First-principles data

According to hybrid DFT (HSE06), Rb₃Mn₂Cl₂F₅ in #139 has a theoretical E_gap of 5.60 eV.